Computed values

* wurtzite SrO in which 4 Sr atoms are replaced by Be, in 16 formula units, one special quasirandom structure, stress-free: PBEsol (remark: not checked against measurements; the wurtzite cell is probably only metastable; the wurtzite cell's phonons weren't tested) energy relative to the rock-salt phase 66.5 meV per formula unit
* wurtzite CaO in which 1 Ca atoms are replaced by Be, in 16 formula units, no external stress: r2SCAN+rVV10 (remark: not checked against measurements; the wurtzite cell's phonons weren't tested) energy relative to the rock-salt phase 219.3 meV per formula unit